First-principles data

Crystal  Symmetry  Method  r2SCAN gap with SOC [eV]
β-SnF<sub>2</sub>  P2<sub>1</sub>2<sub>1</sub>2<sub>1</sub>, no. 19  r2SCAN with spin–orbit coupling  3.64
Sr2LaSbO6  Fm-3m  r2SCAN with spin–orbit coupling  4.29
Y<sub>2</sub>Sr<sub>3</sub>O<sub>6</sub>  I4/mmm, no. 139  r2SCAN with spin–orbit coupling  3.23
Co<sub>2</sub>VTaGe<sub>2</sub>  Pm, no. 6  r2SCAN with spin–orbit coupling  1.00